{"formula": "inward diffusion of H at the Ni-terminated δ-Ni2Si(100) surface", "case": "axes b < a < c, 1.9 H atoms/nm², from its most stable site on the surface to that up to 2.15 Å deep", "xc": "RPBE on rescaled rev-vdW-DF2 geometries", "remark": "not checked against measurements", "overall activation barrier Ea (not ZPE-corrected) [eV]": 1.02}
{"formula": "zinc-blende BP", "sg": "F-43m", "case": "C on B's site, neutral, 1 unpaired electron", "xc": "r2SCAN", "remark": "sensitive to a small gap between the defect's levels", "diagonal element of the isotropic on-site force-constant matrix of C [eV/Å²]": 17.3}